DFT results

| formula | symmetry | system | functional | remark | calculated direct gap Eg,dir [eV] | observed |
|---|---|---|---|---|---|---|
| PbCl2-type barium iodide | - | +2.25% strain along the [100] axis, no transverse cell relaxation | PBE+D3(BJ) | - | 3.502 | - |
| monoclinic PbMg5S3Se3 | Cm, #8 | - | HSE06@PBE | - | 3.203 | - |
| orthorhombic BaPbTi2O6 | Amm2, #38 | - | B3LYP | - | 3.362 | - |
| cubic sodium hydride (NaH) | Fm-3m, #225 | uniaxially strained by +2.4% along [001] | HSE06@PBE | - | 5.748 | - |
| rhombohedral In5Sb4Bi | R3m, #160 | (0001) biaxial strain, ε = +2.4% | PBE+D3(BJ) | doubtful: the gap is so narrow that the bands may be crossed or inverted | 0.116 | - |
| Ga6Te2Se3S | Cm | - | DFT-LDA | - | 0.659 | - |
| sphalerite (zinc sulfide) | - | - | GGA-PBE | - | 2.024 | band gap 3.6 eV (β, 0 K) |
| orthorhombic Al4P2AsSb | Pmm2, #25 | - | GGA-PBE | - | 0.759 | - |